DFT results

[r²SCAN] Hf2Te3 (R-3): N(E) within ~0.4 eV of E_F = 0.447 states/eV per atom